Calculated properties

Within EAM (force field), Mo2W2Ta3 in P-1 is found to have a G_Hill of 103.8 GPa, a Young's modulus (Voigt–Reuss–Hill average) of 272.7 GPa, a Poisson's ratio (Hill) of 0.314, a longitudinal wave velocity of the polycrystalline aggregate of 4.931 km/s, a shear sound speed (polycrystalline) of 2.567 km/s and a Debye temperature from elastic constants of 335.2 K.
WRuO5 in Pmma was studied in CHGNet 0.3.0 (machine-learned potential), where its G_Hill equals 37.91 GPa, its Young's modulus (Voigt–Reuss–Hill average) equals 104.5 GPa, its Poisson's ratio (Hill) equals 0.379, its longitudinal wave velocity of the polycrystalline aggregate equals 5.532 km/s, its shear sound speed (polycrystalline) equals 2.444 km/s and its Debye temperature from elastic constants equals 343.7 K.